DFT results

vdW-DF run on RhNi₃Cu₄ (I4/mmm) finished: mean density of states in a window of roughly ±0.2 eV centred on EF = 1.456 states/eV per atom, spin polarization around the Fermi energy = -42.90 %, largest on-site spin moment = 0.389 μB
MS0 run on LaYAl₂ (Fm3̄m) finished: mean density of states in a window of roughly ±0.2 eV centred on EF = 0.308 states/eV per atom, energy difference ΔE with respect to the P4/mmm phase = 5.65 meV per atom